Computed values

| compound | symmetry | case | functional | remark | result |
|---|---|---|---|---|---|
| fluorinated (-111) facet of m-HfO2 carrying 18.3 F per square nanometre | - | ligand transfer F* + SiCl4 → Cl* + SiFCl3, which hands Cl to a top Hf atom (originally bonded to 5 F and 3 O; already with 2 Cl in place of as many F; already 2.8 Å from its original site), 1.31 nm² cell | r2SCAN+rVV10 | this method missed its lab check on barriers; a higher saddle may lie on the way; the barrier may be largely the molecule's release from another site; the starting surface has a lower form; the surface is metastable, as it has a lower form | activation energy E_a, referenced to the adsorbed state 1.08 eV; energy of the transition state relative to the isolated reactants 0.47 eV; reverse activation energy from the adsorbed products 1.45 eV; overall activation barrier including product desorption (maximum energy increase from any state to a subsequent one) 1.08 eV |
| Si(100)-(2×1) surface made up of H–Si–Si–OH dimers with all OH groups on one side of the row | - | band of the antisymmetric deformation of CH3 bonded to C (mixed with the scissor of CH2 bonded to C and N; antisymmetric deformation of CH3 bonded to N; 7 modes per cell) at the reacting site after the step O-H* + Hf(NEtMe)4 → O-Hf(NEtMe)3* + HNEtMe, 1.2 nm² cell | r2SCAN+rVV10 | the product may have lower forms | harmonic frequency ω of the band's lowest-frequency mode 1465 cm⁻¹; ν̃_harm of the band's highest-wavenumber component 1488 cm⁻¹ |
| cyclo[C(CHCH3)CHCHCHCH]* → CH3CHC(CH)CHCHCH* on Si-terminated CoSi2(111) | - | - | r2SCAN+rVV10//rev-vdW-DF2 | the same calculation in rev-vdW-DF2 missed its lab check | forward barrier E_a,fwd, referenced to the adsorbed reactant 0.85 eV; transition-state energy referenced to the vapour-phase reactant -1.21 eV |
| HCl-assisted H2O2 oxidation of the Si-Si bond of the Si model cluster SiH2(SiH3)-SiH3 in aqueous solution | - | 3 further explicit waters, etchant at 1 mol/L, its parts already together, one-step oxidation | r2SCAN-D4/SMD//B3LYP-D4 | this method missed its lab check | complexation free energy at 25 °C (reactant complex minus separated reactants) 29.6 kJ mol⁻¹; Gibbs energy of the transition state relative to the separated reactants (2 Si-O bonds form, Si-Si breaks, O-O breaks and H transfer, 25 °C) 90.3 kJ/mol; Gibbs energy ΔG of the post-reactive complex relative to the reactants at infinite separation (25 °C) -455.7 kJ mol⁻¹ |
| gaseous PtF5⁻ | - | singlet, anion of: platinum pentafluoride | ωB97X-D3(BJ) | - | ZPVE 0.277 eV; lowest harmonic vibrational wavenumber 106 cm⁻¹; highest ν_harm 694 cm⁻¹ |
| corundum (alumina) | - | complex of an Al monovacancy and Al-site Si, charge +1, spin 3/2, about C3 symmetry, nucleus: O with 3 Al at 1.87 to 1.94 Å, with the most spin, mean of 3 alike | PBEsol on HSE06 geometries | the ground state is unsure | ¹⁷O hyperfine coupling (A_xx + A_yy + A_zz)/3 -8.88 MHz; electron–nuclear dipolar coupling constant T for ¹⁷O (A∥ = A_iso + 2T) -31.7 MHz; electric quadrupole interaction constant eQV_zz/h of O-17 -9.31 MHz; N↑ − N↓ in the atom's Voronoi cell 0.618 electrons |
| bare C54-TiSi2(001) | - | Co atom (bonded to H and 2 C, and to 2 Si and Ti of the surface) of intact adsorbed CoCp2, coverage 0.64 per nm² | r2SCAN+rVV10 | the thin slab distorts; the surface is metastable, as it has a lower form; partly dissociated, with a bond stretched by over 18% | cobalt–hydrogen bond length 1.78 Å; smallest bond length d(Co–C) 2.00 Å; largest bond length d(Co–C) 2.16 Å; length of the shortest bond from cobalt to surface silicon 2.17 Å; longest Co–Si bond length to the surface 2.18 Å; Co–Ti bond length to the surface 2.54 Å |
| C | Fd-3m | Cl on C's site, charge +2, spin 1/2, about C3v symmetry, nucleus: C with 3 C at 1.48 Å and 1 Cl at 2.05 Å, with the most spin | r2SCAN on HSE06 geometries | - | N↑ − N↓ in the atom's Voronoi cell 0.575 electrons |
| Sc at the Σ3 (111)[1-10] symmetric tilt grain boundary in fcc Cu | - | one solute atom per 0.66 nm² | r²SCAN | this method missed its lab check | solute binding energy at the most stable site relative to a substitutional site in bulk Cu, negative if bound 0.05 eV |
| the aqueous cleavage of the Si-O bond of Si(OSiH3)2(CH3)-OSiH3 (a cluster model of a low-k organosilicate) by water (helped by H2PO4⁻) | - | 3 further explicit waters, etchant at 1 mol/L, associative path | ωB97M-V/C-PCM//B3LYP-D4 | this method missed its lab check | ΔG‡ at 25 °C (maximum rise in G from the reactants or any prior minimum) 82.0 kJ mol⁻¹; log10 k (Eyring, per bond, k in s⁻¹, 25 °C, 1 M etchant) -1.6 |
| alpha-quartz SiO2 | P3221 | interstitial Au, net spin 1 μB at charge 0 and 0 μB at charge -1, in a metastable form at charge 0 | r2SCAN + one-dimensional multiphonon theory with HSE06 coupling | one charge is never the lowest (negative U); other routes probably dominate; depends on where the coupling is taken; such values missed their lab check badly, and real capture can be far faster | σ_p(T = 300 K) for direct multiphonon capture of a hole at a defect of charge -1 6.4e-18 cm² |
| isolated system of one neutral neon atom and one neutral rhodium atom | - | lowest electronic state found, relative to the separate atoms | scalar-relativistic PBE0 | not checked against measurements | pair interaction energy at an interatomic distance of 0.5 Å 890.5 eV; pair interaction energy at an interatomic distance of 0.6 Å 486.1 eV; pair interaction energy at an interatomic distance of 0.7 Å 282.4 eV; pair interaction energy at an interatomic distance of 0.8 Å 173.3 eV; pair interaction energy at an interatomic distance of 0.9 Å 109.9 eV; pair interaction energy at an interatomic distance of 1 Å 70.36 eV |
| amorphous-phase InGaZnO4 | - | O atom (bonded to 2 In and 1 Zn at 1.92 to 2.07 Å), defect-free, quenched sample 8 | HSE06 on r2SCAN geometries | such values missed their lab check; a learned potential made the glass | NQCC C_Q for ¹⁷O 5.34 MHz |
| zinc blende GeSi | - | Si-site Y, ordered model, charge +1, Y relaxed off the site, no free-carrier scattering | HSE06 (partly with r2SCAN force constants) + T-matrix and Boltzmann transport | the same calculation in r2SCAN missed its lab check on dopants that give free carriers; rough, as it's largely extrapolated to long waves; rough, as its electronic state depends on the k-points; the real, disordered material conducts heat much less well | κ_lat(300 K) at a defect concentration of 1×10²¹ cm⁻³ 10.2 W/m-K |
| gaseous FeCp(SiH3)(CO) | - | name: carbonyl(cyclopentadienyl)(silyl)iron | binary-encounter-Bethe (BEB) theory on Hartree-Fock orbitals with an ωB97M-V threshold | not checked against measurements; Hartree-Fock's electronic state may differ from DFT's | peak total electron-impact ionisation cross-section 19.7 Å²; incident electron energy at maximum ionization cross section 80 eV |
| w-Al0.67Sc0.33N(0001) capacitor (Al(111) electrodes, shorted, V = 0) | - | 8 cation planes thick, ordered alloy with zigzag chains of the rarer cation, fcc Al strained to fit the film, abrupt single-domain model, with 1/3 N removed for each outermost cation at its top interface, polarized toward the top interface | PBEsol on r2SCAN+rVV10 geometries | not checked against measurements; an electrode reconstructed | out-of-plane electric field in the film (negative when opposite to the polarization) -1.9 MV/cm |
| Si substituting for Ru at the coincidence interface of RuAl(110) with Si-terminated 3C-SiC(111) | - | substituting on the most open Ru site, one solute atom per 1.64 nm², matched at 13:20 surface cells, rotated by 16.1°, SiC strained by 0.8% and -1.3% | r²SCAN | not checked against measurements; an idealized interface, with no sites tried inside the SiC; the host has moments that may be an artifact | bulk-to-segregation-site energy difference for the solute, substitutional in bulk RuAl as reference (negative = exothermic segregation) 0.40 eV |
| polar Pca2₁ ZrO2 containing Gd on 6.25% of cation sites together with compensating O-site vacancies on 1.56% of O sites | - | stress-free, one quasi-random Zr30Gd2O63 cell, single domain, axis 1 the long one and 3 along the polarization as counted from fluorite | r2SCAN+rVV10 | not checked against measurements | elastic constant C44 75 GPa; elastic constant C55 76 GPa; elastic constant C66 110 GPa |
| isolated system of one neutral scandium atom and one neutral mercury atom | - | lowest electronic state found, relative to the separate atoms | scalar-relativistic CCSD(T) | not checked against measurements | pair interaction energy at an interatomic distance of 1.8 Å 8.991 eV; pair interaction energy at an interatomic distance of 2 Å 4.643 eV; pair interaction energy at an interatomic distance of 2.2 Å 2.254 eV; pair interaction energy at an interatomic distance of 2.4 Å 1.062 eV; pair interaction energy at an interatomic distance of 2.6 Å 0.446 eV; pair interaction energy at an interatomic distance of 2.8 Å 0.156 eV |
| 1T-ZrS2 monolayer, free-standing, with adjacent upper-face and lower-face S vacancies at minimum separation and one Ta atom | - | - | rev-vdW-DF2 on r2SCAN+rVV10 geometries | not checked against measurements; the empty opening is metastable; a trap on the path costs more to leave | trans-sheet penetration energy barrier measured from the as-landed position 1.26 eV |
| free-standing rock-salt (Fm-3m) MgO(210) slab with 9 cation layers | - | bare | r2SCAN+rVV10 | not checked against measurements; the k-mesh can miss a band edge | ionisation energy (mean of both faces) 5.57 eV; mean of the top- and bottom-surface EAs 1.83 eV; calculated E_g (counting any surface states) 3.75 eV |
| pristine Mo(110) | - | reaction C4H9S* → C4H8 + SH* at a full inhibitor layer of butanethiol (bound by BuSH → C4H9S* + ½ H2; 5.9 per nm²), 1.54 nm² cell | transition-state theory on rev-vdW-DF2//r2SCAN+rVV10 | r2SCAN+rVV10 missed its lab check on layers' densities and losses; a higher saddle may lie on the way; the loss may only thin the layer; with estimated vibrations | log10(net TOF / s⁻¹) at 150 °C, without competing reactions -8.1; log10(net TOF / s⁻¹) at 250 °C, without competing reactions -4.0; log10(net TOF / s⁻¹) at 350 °C, without competing reactions -1.3; log10(net TOF / s⁻¹) at 450 °C, without competing reactions 0.8 |
| Ru(0001) with Ag in a quarter of its top layer | - | - | GGA-PBEsol | the added element's arrangement is assumed | E_vac − E_F 5.09 eV |
| isolated system of one neutral sodium atom and one neutral sulfur atom | - | lowest electronic state found, spin-unrestricted | scalar-relativistic r2SCAN | - | twice the total spin projection (2S_z) at 1.5 Å 1; twice the total spin projection (2S_z) at 1.6 Å 1; twice the total spin projection (2S_z) at 1.8 Å 1; twice the total spin projection (2S_z) at 2 Å 1; twice the total spin projection (2S_z) at 2.2 Å 1 |